gas-phase reaction SiI$_2$(CH$_3$)(N(CH$_3$)$_2$) + HI → SiI$_3$N(CH$_3$)$_2$ + CH$_4$ / ωB97M-V//ωB97X-D3(BJ) / reaction enthalpy at 298 K -59.5 kJ/mol / Gibbs energy of reaction at 100 °C and 1 bar -53.9 kJ/mol / Gibbs energy of reaction at 200 °C and 1 bar -51.7 kJ/mol / Gibbs energy of reaction at 300 °C and 1 bar -49.2 kJ/mol / Gibbs energy of reaction at 400 °C and 1 bar -46.5 kJ/mol
exchange reaction MoH$_2$(O)Cl$_2$(g) + AlH$_3$(g) → MoH$_3$(O)Cl(g) + AlH$_2$Cl(g) / ωB97M-V//ωB97X-D3(BJ) (remark: not checked against measurements) / reaction enthalpy at 298 K -80.7 kJ/mol / Gibbs energy of reaction at 100 °C and 1 bar -86.4 kJ/mol / Gibbs energy of reaction at 200 °C and 1 bar -88.0 kJ/mol / Gibbs energy of reaction at 300 °C and 1 bar -89.6 kJ/mol / Gibbs energy of reaction at 400 °C and 1 bar -91.1 kJ/mol
bimolecular gas-phase abstraction step GeH₃ + TiI₄ → GeH₃I + TiI₃ / r2SCAN-D4//ωB97X-D3(BJ) (remark: the same calculation in ωB97M-V missed its lab check on transition metals' reaction enthalpies) / reaction enthalpy at 298 K -22.6 kJ/mol
gas-phase reaction of Al(C$_2$H$_5$)$_3$ with CH$_3$C(O)OH to form Al(CH$_3$C(O)O)(C$_2$H$_5$)$_2$ by proton transfer and C$_2$H$_6$ elimination / r2SCAN-D4//ωB97X-D3(BJ) / reaction enthalpy at 298 K -238.0 kJ/mol
exchange reaction BBr$_3$(g) + AlI$_3$(g) → BBr$_2$I(g) + AlBrI$_2$(g) / ωB97M-V//ωB97X-D3(BJ) (remark: not checked against measurements) / reaction enthalpy at 298 K 6.5 kJ/mol / Gibbs energy of reaction at 100 °C and 1 bar -0.9 kJ/mol / Gibbs energy of reaction at 200 °C and 1 bar -2.9 kJ/mol / Gibbs energy of reaction at 300 °C and 1 bar -4.9 kJ/mol / Gibbs energy of reaction at 400 °C and 1 bar -6.9 kJ/mol
the gas-phase addition Nb((CH3)3CN)(N(CH3)2)3 + BH3 → NbH(BH2NC(CH3)3)(N(CH3)2)3 / ωB97M-V//ωB97X-D3(BJ) (remark: not checked against measurements; a species has a lower, rearranged form) / reaction enthalpy at 298 K -117.9 kJ/mol / Gibbs energy of reaction at 100 °C and 1 bar -52.8 kJ/mol / Gibbs energy of reaction at 200 °C and 1 bar -35.8 kJ/mol / Gibbs energy of reaction at 300 °C and 1 bar -19.0 kJ/mol / Gibbs energy of reaction at 400 °C and 1 bar -2.4 kJ/mol
gas-phase protolysis MgCp2 + CH3OH → Mg(CH3O)Cp + CpH / PBE0-D3(BJ)//ωB97X-D3(BJ) / reaction enthalpy at 298 K 44.7 kJ/mol
exchange reaction TiH$_3$F(g) + BH$_3$(g) → TiH$_4$(g) + BH$_2$F(g) / CCSD(T)//ωB97X-D3(BJ) (remark: not checked against measurements) / reaction enthalpy at 298 K 99.4 kJ/mol
the gas-phase protolysis WH2Cp2 + CH3CH2OH → WH2(CH3CH2O)Cp + CpH / r2SCAN-D4//ωB97X-D3(BJ) (remark: the same calculation in ωB97M-V missed its lab check on transition metals' reaction enthalpies) / reaction enthalpy at 298 K 110.7 kJ/mol
exchange reaction InCl$_3$(g) + SiH(CH$_3$)$_3$(g) → InHCl$_2$(g) + SiCl(CH$_3$)$_3$(g) / r2SCAN-D4//ωB97X-D3(BJ) (remark: not checked against measurements) / reaction enthalpy at 298 K -27.9 kJ/mol
gas-phase reaction AlH$_2$(C$_2$H$_5$) + H$_2$ → AlH$_3$ + C$_2$H$_6$ / PBE0-D3(BJ)//ωB97X-D3(BJ) / reaction enthalpy at 298 K -22.0 kJ/mol
gas-phase silylation Ru(C2H5)Cp(CO)2 + SiH2Cl2 → Ru(SiHCl2)Cp(CO)2 + C2H6 / ωB97M-V//ωB97X-D3(BJ) (remark: not checked against measurements) / reaction enthalpy at 298 K -156.8 kJ/mol / Gibbs energy of reaction at 100 °C and 1 bar -146.6 kJ/mol / Gibbs energy of reaction at 200 °C and 1 bar -143.2 kJ/mol / Gibbs energy of reaction at 300 °C and 1 bar -139.7 kJ/mol / Gibbs energy of reaction at 400 °C and 1 bar -136.0 kJ/mol